Computed values

[GGA-PBEsol] Ge2Sb2Te5 (Cm), +1.2% uniaxial strain along [010]: distance from Ge to its farthest first-shell neighbor = 3.221 angstrom, average strain perpendicular to the loading direction = -0.047 %
[HSE06 hybrid DFT] ScIn3N4 (Pm-3m), -1.5% biaxial strain in the (001) plane: calculated E_gap = 1.31 eV
[PET-MAD-S 1.6 (machine-learned potential)] In2Al3P4As (R3m): Hill-averaged shear modulus GH = 37.37 GPa, polycrystalline Young's modulus (Hill) = 95.28 GPa, C11 = 127.3 GPa, C12 = 46.12 GPa, C13 = 36.74 GPa, C33 = 141.0 GPa
[DFT-LDA] PtIrGe (F-43m): average DOS within approximately ±0.2 eV of the Fermi level = 0.315 states/eV per atom, ⟨vF⟩ = 9.750 10⁵ m/s
[MACE-MPA-0 (machine-learned potential)] TiFe2Co2Ni7 (P-4m2) (remark: without LO-TO splitting): highest phonon wavenumber at q = 0 (without LO–TO splitting) = 265 cm⁻¹
[GGA-PBE] rhombohedral In1 N2 Sc1 (R-3m, no. 166), +2% equibiaxial strain in (0001): calculated E_gap = 1.68 eV
[GFN1-xTB (tight binding)] monoclinic Al2 As4 Ga4 P1 Sb1 (C2, no. 5), -1% equibiaxial strain in (001): mean atomic volume = 23.5 Å³/atom
[GGA-PBEsol] Al4PAs2Sb (Pmm2), +1% uniaxial strain along [001], other dimensions held: elastic strain energy = 0.710 meV per atom, longitudinal stress in uniaxial tension (+) or compression (−) = 1.012 GPa